## cubic SnBa$_{3}$N [No. 221]
HLE17 results
density of states within about 0.4 eV of the Fermi level: 1.259 states/eV per atom

## cubic NiRhV$_{6}$ [No. 200]
PBEsol results
density of states within about 0.4 eV of the Fermi level: 1.102 states/eV per atom
shear modulus (Hill average): 106.6 GPa
Young's modulus (Hill average): 276.5 GPa
elastic constant C11: 411.3 GPa
elastic constant C12: 134.7 GPa
elastic constant C44: 89.47 GPa

## tetragonal InNi$_{2}$Np$_{2}$ [No. 127]
HSE06 results
remark: not the ground state
density of states within about 0.4 eV of the Fermi level: 0.600 states/eV per atom
spin polarisation near the Fermi level: 22.19 %
largest spin moment on one atom: 3.547 μB

## orthorhombic Ti$_{2}$Si$_{3}$ [No. 69]
BEEF-vdW results
density of states within about 0.4 eV of the Fermi level: 0.372 states/eV per atom

## cubic MoNb$_{3}$ [No. 225], Mn$_\text{Mo}$ defect, substituted fraction x = 1/8
HLE17 results
density of states within about 0.4 eV of the Fermi level: 1.102 states/eV per atom

## tetragonal Bi$_{2}$Sc$_{2}$Sr$_{2}$S [No. 139], neutral Sr$_\text{Bi}$ defect, 35 atoms per supercell
r2SCAN results
density of states within about 0.4 eV of the Fermi level: 0.928 states/eV per atom

## orthorhombic FeZr$_{5}$HfAs$_{2}$ [No. 38]
r2SCAN results
density of states within about 0.4 eV of the Fermi level: 0.812 states/eV per atom
energy of mixing from Zr6FeAs2 and Hf6FeAs2 in the P-62m structure: 13.30 meV/atom

## cubic Al$_{2}$Zr$_{3}$O [No. 213]
PBEsol results
density of states within about 0.4 eV of the Fermi level: 0.509 states/eV per atom

## tetragonal AgMg$_{2}$Ca$_{3}$ [No. 123], neutral Mg$_\text{Ag}$ defect, 24 atoms per supercell
r2SCAN results
density of states within about 0.4 eV of the Fermi level: 0.750 states/eV per atom

## rhombohedral GaRu$_{4}$Nb$_{3}$ [No. 166], Pd$_\text{Ru}$ defect (next to 3 Ga, 5 Nb and 6 Ru), doped with 25% palladium
r2SCAN results
density of states within about 0.4 eV of the Fermi level: 0.737 states/eV per atom

## RhNbSe2Te2 [Pm], S substituting for Se (next to 2 Nb and 1 Rh), 1 in 8
r2SCAN results
density of states within about 0.4 eV of the Fermi level: 0.213 states/eV per atom

## monoclinic Sc$_{2}$Si$_{3}$Ge$_{3}$ [No. 12]
PBEsol results
density of states within about 0.4 eV of the Fermi level: 0.351 states/eV per atom
shear modulus (Hill average): 65.09 GPa
Young's modulus (Hill average): 159.0 GPa
highest zone-centre vibration of the computed cell: 401.0 cm⁻¹
Poisson's ratio (Hill average): 0.221
longitudinal speed of sound in a polycrystal: 6.170 km/s

## tetragonal Sn$_{6}$LaMg [No. 123], neutral Mg$_\text{La}$ defect, 32 atoms per supercell
r²SCAN-L results
density of states within about 0.4 eV of the Fermi level: 0.466 states/eV per atom

## Ca2Mg5Y [I4/mmm]
LDA results
density of states within about 0.4 eV of the Fermi level: 0.669 states/eV per atom

## orthorhombic PdZrGe [No. 36]
N12 results
density of states within about 0.4 eV of the Fermi level: 0.300 states/eV per atom

## Co3Pt5 [Cmmm]
r²SCAN+rVV10 results
density of states within about 0.4 eV of the Fermi level: 0.746 states/eV per atom
spin polarisation near the Fermi level: -39.61 %
largest spin moment on one atom: 2.238 μB

## VCo3 [Pm-3m], Pt substituting for V, 1 in 8
rMS-RPBEl results
density of states within about 0.4 eV of the Fermi level: 0.995 states/eV per atom

## trigonal Nb$_{2}$ZrSi$_{2}$C$_{5}$ [No. 156], P$_\text{Si}$ defect (site 2 of 2), substituted fraction x = 1/8
OFR2 results
density of states within about 0.4 eV of the Fermi level: 0.312 states/eV per atom

## monoclinic Co$_{3}$Sc$_{6}$AsP$_{2}$ [No. 5]
vdW-DF3-opt2 results
density of states within about 0.4 eV of the Fermi level: 0.707 states/eV per atom
energy of mixing from Sc2CoAs and Sc2CoP in the Amm2 structure: 2.791 meV/atom

## Mg5Ag4Cu [P4/mmm], In substituting for Ag (8-fold site), 1 in 16
BEEF-vdW results
density of states within about 0.4 eV of the Fermi level: 0.285 states/eV per atom

## hexagonal Fe$_{12}$Hf$_{2}$P$_{7}$ [No. 174], Zr$_\text{Hf}$ defect (18-fold site), substituted fraction x = 1/4
PBEsol results
density of states within about 0.4 eV of the Fermi level: 0.792 states/eV per atom
spin polarisation near the Fermi level: 5.46 %
net spin moment of the cell: 1.636 μB
largest spin moment on one atom: 0.613 μB

## tetragonal NbTi [No. 139], neutral Nb$_\text{Ti}$ defect (next to 6 Nb and 8 Ti), 32 atoms per supercell
HSE03 results
density of states within about 0.4 eV of the Fermi level: 1.375 states/eV per atom

## orthorhombic CuSr [No. 62]
r2SCAN results
density of states within about 0.4 eV of the Fermi level: 0.538 states/eV per atom

## orthorhombic WVNb [No. 74]
optB88-vdW results
density of states within about 0.4 eV of the Fermi level: 0.613 states/eV per atom